Calculated properties

| compound | space group | functional | result |
|---|---|---|---|
| Co₃VSe₂S₂ | Cmm2, no. 35 | DFT (r2SCAN) | electrons per atom (filled shells, S 3p) 4.6; band centre from the valence band top (filled shells, S 3p) -4.44 eV |
| ZrP | Fm-3m | DFT (r2SCAN) | electrons per atom (filled shells, Zr 4d) 3.1; band centre from the Fermi level (filled shells, Zr 4d) -3.60 eV; electrons per atom (filled shells, P 3p) 3.8; band centre from the Fermi level (filled shells, P 3p) -4.19 eV |
| RbCdScSe₃ | P2₁/m, no. 11 | r2SCAN+rVV10 | electrons per atom (filled shells, Rb 4p) 6.0; band centre from the valence band top (filled shells, Rb 4p) -10.62 eV; electrons per atom (filled shells, Cd 4d) 10; band centre from the valence band top (filled shells, Cd 4d) -8.33 eV; electrons per atom (filled shells, Sc 3d) 1.6; electrons per atom (filled shells, Se 4p) 5.0 |
| Pd₆AgGe | P4/mmm, no. 123 | DFT (r2SCAN) | electrons per atom (filled shells, Ge 4p) 2.6; band centre from the Fermi level (filled shells, Ge 4p) -4.44 eV |
| CsSr2UO5 | Immm | r2SCAN+U | electrons per atom (filled shells, Cs 5p) 5.9; band centre from the valence band top (filled shells, Cs 5p) -8.61 eV; electrons per atom (filled shells, U 6d) 1.7; band centre from the valence band top (filled shells, U 6d) -3.82 eV; electrons per atom (filled shells, U 5f) 2.6; band centre from the valence band top (filled shells, U 5f) -1.56 eV |
| C₁₃H₁₁Cl₂N₂Sb | P2₁/m, no. 11 | r2SCAN+rVV10 | electrons per atom (filled shells, N 2p) 3.5; band centre from the valence band top (filled shells, N 2p) -5.37 eV; electrons per atom (filled shells, H 1s) 0.7; band centre from the valence band top (filled shells, H 1s) -5.73 eV; electrons per atom (filled shells, C 2p) 2.8; band centre from the valence band top (filled shells, C 2p) -5.22 eV |
| Ba₂Rh₃Sn | R3̄m, no. 166 | DFT (r2SCAN) | electrons per atom (filled shells, Ba 5p) 5.9; band centre from the Fermi level (filled shells, Ba 5p) -13.28 eV; electrons per atom (filled shells, Rh 4d) 8.7; band centre from the Fermi level (filled shells, Rh 4d) -1.73 eV; electrons per atom (filled shells, Sn 5s) 1.4; band centre from the Fermi level (filled shells, Sn 5s) -7.88 eV |
| BaSr₇MnFe₇O₂₄ | R3m, no. 160 | r2SCAN+U | electrons per atom (filled shells, Ba 5p) 5.9; band centre from the Fermi level (filled shells, Ba 5p) -10.11 eV; electrons per atom (filled shells, Mn 3d) 4.8; band centre from the Fermi level (filled shells, Mn 3d) -3.90 eV; electrons per atom (filled shells, Fe 3d) 5.6; band centre from the Fermi level (filled shells, Fe 3d) -5.96 eV |
| Na₂Ga₂O₂SeS | Pm, no. 6 | DFT (r2SCAN) | electrons per atom (filled shells, Ga 4s) 0.7; band centre from the valence band top (filled shells, Ga 4s) -6.08 eV; electrons per atom (filled shells, Ga 4p) 1.2; band centre from the valence band top (filled shells, Ga 4p) -4.24 eV; electrons per atom (filled shells, O 2p) 5.1; band centre from the valence band top (filled shells, O 2p) -2.53 eV |
| AgPu₄O₁₂ | P1̄, no. 2 | r2SCAN+U | electrons per atom (filled shells, Ag 4d) 9.1; band centre from the valence band top (filled shells, Ag 4d) -4.67 eV; electrons per atom (filled shells, Pu 6d) 1.4; band centre from the valence band top (filled shells, Pu 6d) -4.01 eV; electrons per atom (filled shells, Pu 5f) 4.9; band centre from the valence band top (filled shells, Pu 5f) -1.82 eV |
| Sr₃Cr₂MoO₉ | P3̄m1, no. 164 | r2SCAN+U | electrons per atom (filled shells, Cr 3d) 4.1; band centre from the valence band top (filled shells, Cr 3d) -2.49 eV; electrons per atom (filled shells, Mo 4d) 3.4; band centre from the valence band top (filled shells, Mo 4d) -5.74 eV; electrons per atom (filled shells, O 2p) 5.1; band centre from the valence band top (filled shells, O 2p) -3.43 eV |
| Rb₂WCl₄F₂ | C2/m, no. 12 | r2SCAN+U+rVV10 | electrons per atom (filled shells, F 2p) 5.6; band centre from the valence band top (filled shells, F 2p) -4.81 eV |
| SrMnIrAs₂ | I4̄m2, no. 119 | DFT (r2SCAN) | electrons per atom (filled shells, Mn 3d) 5.6; band centre from the Fermi level (filled shells, Mn 3d) -3.08 eV; electrons per atom (filled shells, Ir 5d) 8.1; band centre from the Fermi level (filled shells, Ir 5d) -3.22 eV; electrons per atom (filled shells, As 4s) 1.7; band centre from the Fermi level (filled shells, As 4s) -11.78 eV |
| SrAgAu₂Zn | I4̄m2, no. 119 | DFT (r2SCAN) | electrons per atom (filled shells, Ag 4d) 9.9; band centre from the Fermi level (filled shells, Ag 4d) -4.72 eV; electrons per atom (filled shells, Au 5d) 9.8; band centre from the Fermi level (filled shells, Au 5d) -4.65 eV; electrons per atom (filled shells, Zn 3d) 10; band centre from the Fermi level (filled shells, Zn 3d) -7.44 eV |
| Ag₄Au₃Sn₂ | C2/m, no. 12 | DFT (r2SCAN) | electrons per atom (filled shells, Sn 5p) 3.0; band centre from the Fermi level (filled shells, Sn 5p) -3.83 eV |
| AuS | C2/m, no. 12 | r2SCAN+rVV10 | electrons per atom (filled shells, Au 5d) 9.3; band centre from the valence band top (filled shells, Au 5d) -4.07 eV; electrons per atom (filled shells, S 3p) 4.5; band centre from the valence band top (filled shells, S 3p) -3.69 eV |
| ScPd₅Ga | P4/mmm, no. 123 | DFT (r2SCAN) | electrons per atom (filled shells, Sc 3d) 1.7; band centre from the Fermi level (filled shells, Sc 3d) -2.44 eV; electrons per atom (filled shells, Pd 4d) 9.3; band centre from the Fermi level (filled shells, Pd 4d) -2.62 eV; electrons per atom (filled shells, Ga 4s) 1.1; band centre from the Fermi level (filled shells, Ga 4s) -6.89 eV |
| Cu₃TiTe₄ | P4̄3m, no. 215 | r2SCAN+rVV10 | electrons per atom (filled shells, Te 5p) 4.5; band centre from the Fermi level (filled shells, Te 5p) -2.61 eV |
| KAgPuTeSe₂ | P2₁/m, no. 11 | r2SCAN+rVV10 | electrons per atom (filled shells, K 3p) 6.0; band centre from the Fermi level (filled shells, K 3p) -13.77 eV; electrons per atom (filled shells, Ag 4d) 9.8; band centre from the Fermi level (filled shells, Ag 4d) -4.16 eV; electrons per atom (filled shells, Pu 6d) 2.4; electrons per atom (filled shells, Pu 5f) 5.1 |
| Ti2SiN | P63/mmc | DFT (r2SCAN) | electrons per atom (filled shells, Ti 3d) 2.8; band centre from the Fermi level (filled shells, Ti 3d) -3.00 eV; electrons per atom (filled shells, Si 3p) 2.9; band centre from the Fermi level (filled shells, Si 3p) -3.87 eV; electrons per atom (filled shells, N 2p) 4.1; band centre from the Fermi level (filled shells, N 2p) -5.72 eV |
| Pt2SnBi | Pmmn | DFT (r2SCAN) | electrons per atom (filled shells, Bi 6s) 1.9; band centre from the Fermi level (filled shells, Bi 6s) -11.11 eV; electrons per atom (filled shells, Bi 6p) 3.1; band centre from the Fermi level (filled shells, Bi 6p) -3.66 eV |
| Ba₄Ag₄Si₂Te₉ | Pbam, no. 55 | r2SCAN+rVV10 | electrons per atom (filled shells, Ag 4d) 9.9; band centre from the valence band top (filled shells, Ag 4d) -4.41 eV; electrons per atom (filled shells, Ba 5p) 6.0; band centre from the valence band top (filled shells, Ba 5p) -13.70 eV; electrons per atom (filled shells, Si 3p) 2.6; electrons per atom (filled shells, Te 5s) 1.8 |
| RbAg₅S₃ | P6̄2c, no. 190 | DFT (r2SCAN) | electrons per atom (filled shells, Rb 4p) 6.0; band centre from the valence band top (filled shells, Rb 4p) -10.76 eV; electrons per atom (filled shells, Ag 4d) 9.8; band centre from the valence band top (filled shells, Ag 4d) -3.78 eV; electrons per atom (filled shells, S 3p) 5.0; band centre from the valence band top (filled shells, S 3p) -2.79 eV |
| Ba₂RhPt | R3m, no. 160 | r2SCAN+rVV10 | electrons per atom (filled shells, Ba 5p) 6.0; band centre from the Fermi level (filled shells, Ba 5p) -13.79 eV; electrons per atom (filled shells, Rh 4d) 8.7; band centre from the Fermi level (filled shells, Rh 4d) -1.86 eV; electrons per atom (filled shells, Pt 5d) 9.2; band centre from the Fermi level (filled shells, Pt 5d) -3.12 eV |
| Sc₃Pd₄Si₄ | Immm, no. 71 | DFT (r2SCAN) | electrons per atom (filled shells, Sc 3d) 1.9; band centre from the Fermi level (filled shells, Sc 3d) -2.24 eV; electrons per atom (filled shells, Pd 4d) 9.2; band centre from the Fermi level (filled shells, Pd 4d) -4.14 eV; electrons per atom (filled shells, Si 3p) 3.1; band centre from the Fermi level (filled shells, Si 3p) -3.45 eV |
| MnRhTiO₆ | P3̄1c, no. 163 | r2SCAN+U | electrons per atom (filled shells, O 2p) 4.8; band centre from the Fermi level (filled shells, O 2p) -3.76 eV |
| V8Os | I4/mmm | DFT (r2SCAN) | electrons per atom (filled shells, V 3d) 4.0; band centre from the Fermi level (filled shells, V 3d) -1.46 eV; electrons per atom (filled shells, Os 5d) 7.0; band centre from the Fermi level (filled shells, Os 5d) -3.29 eV |
| Hf₃Mn₂Ga | P4/mmm, no. 123 | DFT (r2SCAN) | electrons per atom (filled shells, Hf 5d) 3.1; band centre from the Fermi level (filled shells, Hf 5d) -2.01 eV; electrons per atom (filled shells, Mn 3d) 6.0; band centre from the Fermi level (filled shells, Mn 3d) -1.11 eV; electrons per atom (filled shells, Ga 4s) 1.1; band centre from the Fermi level (filled shells, Ga 4s) -6.95 eV |
| YCuIn₂ | I4/mmm, no. 139 | DFT (r2SCAN) | electrons per atom (filled shells, In 5p) 2.1; band centre from the Fermi level (filled shells, In 5p) -2.84 eV |
| YTiRh2 | P4/mmm | DFT (r2SCAN) | electrons per atom (filled shells, Y 4d) 2.1; band centre from the Fermi level (filled shells, Y 4d) -2.49 eV; electrons per atom (filled shells, Ti 3d) 2.7; band centre from the Fermi level (filled shells, Ti 3d) -2.80 eV; electrons per atom (filled shells, Rh 4d) 8.3; band centre from the Fermi level (filled shells, Rh 4d) -2.98 eV |
| C10H15N9Zn | P-1 | r2SCAN+rVV10 | electrons per atom (filled shells, H 1s) 0.7; band centre from the valence band top (filled shells, H 1s) -5.67 eV |
| Fe₂Ni₈Sn | C2/m, no. 12 | DFT (r2SCAN) | electrons per atom (filled shells, Sn 5p) 3.2; band centre from the Fermi level (filled shells, Sn 5p) -4.62 eV |